First-principles data

When orthorhombic YZr2Ge4 in Immm, #71 is calculated with r²SCAN, the formation energy is -0.70 eV per atom. We ran mBJ on orthorhombic zinc silicon nitride (applied [001]–[100] shear of +4.5%) and found that its electron effective mass m* is 0.37 m_0. We ran GGA-PBEsol on FeRh4In5 in P4/mmm (on the lattice of FeCo4In5) and found that its electronic density of states near the Fermi level (within about 0.2 eV) is 0.491 states/eV per atom and its highest spin magnetic moment among all atomic sites is 0.153 μ_B. We ran r²SCAN on hexagonal CuCNTe in P6_3mc, #186 and found that its calculated density is 3.876 g/cm^3, its average nearest-neighbor distance ⟨d_NN⟩ is 1.570 Å, its unit-cell parameter a is 4.305 Å, its lattice parameter c is 11.59 Å and its average Te-site bond length (first coordination sphere) is 2.046 Å. We ran HSE06 on Cd2Zn4STe2Se3 in Cm (-3% biaxial strain in the (001) plane) and found that its longest S bond length in the first coordination shell is 2.532 Å and its (001) out-of-plane strain is 2.207 %. We ran r2SCAN+rVV10 on monoclinic Pt3S4 in C2/m, #12 and found that its formation energy is -0.28 eV per atom. When tetragonal Ti4RuRh in P4/mmm, #123 (keeping the Zr4RuRh lattice) is calculated with GGA-PBEsol, the calculated band gap is 0.00 eV. We ran r²SCAN on hexagonal Mg2Cu3Ge in P6_3/mmc, #194 and found that its reflectance (589 nm) is 62.14 %, its refractive index at 589 nm is 3.676, its k at 589 nm is 4.120, its refractive index at 193 nm is 0.870 and its k at 193 nm is 1.929. When orthorhombic Ba3Zn2Ge2 in Immm, #71 is calculated with GGA-PBEsol, the calculated density is 5.512 g/cm^3, the average nearest-neighbor distance ⟨d_NN⟩ is 2.917 Å, the unit-cell parameter a is 4.384 Å, the lattice constant b is 4.880 Å, the lattice parameter c is 19.38 Å and the average of the 3 shortest interatomic distances from the Zn site is 2.555 Å. We ran r2SCAN+rVV10 on SnSiTe3 in P-31m (+1.5% biaxial strain in the (0001) plane) and found that its unit-cell parameter a is 7.221 Å, its lattice parameter c is 7.108 Å, its calculated density is 5.480 g/cm^3, its average nearest-neighbor distance ⟨d_NN⟩ is 2.599 Å, its shortest Si–neighbor distance in the first coordination shell is 2.323 Å and its longest Si bond length in the first coordination shell is 2.524 Å. We ran GW (G0W0 from HSE06) on rhombohedral GeCl3 in R-3, #148 (remark: doubtful: the result may owe much to the strain of another method's geometry) and found that its reflectance (589 nm) is 6.033 %, its refractive index at 589 nm is 1.651, its refractive index at 193 nm is 1.916 and its k at 193 nm is 0.000. When hexagonal ScNi3Ga2 in P6_3/mmc, #194 is calculated with GGA-PBEsol, the formation energy is -0.59 eV per atom. When orthorhombic Fe7Ni in Pmmm, #47 ((100) in-plane biaxial strain of -2%) is calculated with GGA-PBEsol, the average volume per atom is 10.8 Å³/atom. When rhombohedral MgV2ZrO6 in R3, #146 (antiferromagnetic order between adjacent (10-10) planes) is calculated with HSE12, the magnetic moment is 0.00 μB/atom. When Mn2RuZnC in P4/mmm (on the lattice of Mn2CoZnC) is calculated with SCAN, the magnetic moment is 1.28 μB/atom. We ran HSE06 on tetragonal ordered Mg0.4Hg0.6S in I-4m2, #119 and found that its formation energy is -0.74 eV per atom. When orthorhombic YPd in Cmcm, #63 is calculated with r²SCAN, the bulk modulus K is 89 GPa. We ran r²SCAN on trigonal LiCu4S4 in P-3m1, #164 and found that its calculated density is 4.535 g/cm^3, its average nearest-neighbor distance ⟨d_NN⟩ is 2.260 Å, its unit-cell parameter a is 3.778 Å, its lattice parameter c is 11.53 Å and its average of the 12 shortest interatomic distances from the Li site is 2.828 Å. We ran r²SCAN on orthorhombic AuPd4In in Cmmm, #65 and found that its formation energy is -0.34 eV per atom. When cubic CoNi5S8 in F-43m, #216 (+2.4% [110] uniaxial strain, lateral dimensions fixed) is calculated with GGA-PBEsol, the calculated band gap is 0.00 eV. We ran rev-vdW-DF2 on trigonal CdGeGa2O5 in P3m1, #156 and found that its formation energy is -1.42 eV per atom. We ran GGA-PBEsol on orthorhombic GaAlPAs in Pmm2, #25 (-3% (001) biaxial strain, out-of-plane dimension fixed) and found that its softest optical mode frequency at q = 0 (negative if unstable) is 80.73 cm^-1, its average electronic part of the relative permittivity is 10.03 and its directionally averaged long-wavelength refractive index is 3.168. We ran r²SCAN on orthorhombic Mg3RuPd2InGa2 in Amm2, #38 and found that its bulk modulus K is 100 GPa. We ran r²SCAN on monoclinic ordered PbS0.625Se0.375 in Cm, #8 (Cm-type order, 42% pairs of dissimilar atoms) and found that its average volume per atom is 27.7 Å³/atom.